* bare Si(100), with buckled dimers (p(2×2)), reaction SiH2(NHtBu)2 → SiH2(NHtBu)* + NHtBu* (dissociative adsorption), 1.18 nm² cell: r2SCAN+rVV10 (remark: its k-points omit Γ, so the gap may be too wide) pre-reaction HOMO level of the slab relative to E$_{vac}$ -5.35 eV, E$_{LUMO}$ of the slab vs. vacuum (before the step) -4.91 eV
* α-cristobalite SiO2(101) with 4.9 single silanols per nm², reaction O-AlH2(NMe3)* + H2O → O-AlH(OH)(NMe3)* + H2 (co-reactant's ligand exchange; following O-H* + AlH3(NMe3) → O-AlH2(NMe3)* + H2; the grafted Al is bonded to one O of the surface), 1.63 nm² cell: r2SCAN+rVV10 highest occupied level of the slab relative to the vacuum level after the reaction and removal of any gaseous product -7.21 eV, E$_{LUMO}$ − E$_{vac}$ of the slab after reaction, with any gaseous byproduct removed -0.96 eV, post-step minus pre-step surface dipole moment per cell (outward positive, any released gas excluded) 0.01 e Å
* Ge(110) surface with each topmost Ge atom bonded to one F atom, etch step (*Ge)(*GeF)GeF2 + HF(g) → (*GeF)GeF3 + *GeH (HF breaking the Ge-Ge back bond; once the site has reacted with 1 F2), 1.36 nm² cell: r2SCAN+rVV10 (remark: its k-points omit Γ, so the gap may be too wide) E$_{HOMO}$ (slab, before reaction, vs. vacuum) -7.65 eV, energy of the lowest unoccupied state of the initial slab, referenced to vacuum -5.65 eV
* bare surface of noncrystalline Al$_2$O$_3$, etch step *AlCl + HCl(g) → *AlCl-Cl + H (on 1 Cl) (HCl splitting its H-Cl bond; once the site has reacted with 1 HCl), at a site with one Al that starts bonded to O at 1.71, O at 1.79, O at 1.82 and Cl at 2.11 Å, 1.11 nm² cell: r2SCAN+rVV10 (remark: one patch of a glass that a learned potential made) E$_{HOMO}$ (slab, before reaction, vs. vacuum) -7.49 eV, energy of the lowest unoccupied state of the initial slab, referenced to vacuum -3.10 eV, μ$_⊥$(TS) − μ$_⊥$(initial surface) per cell, positive toward the vacuum 0.11 e Å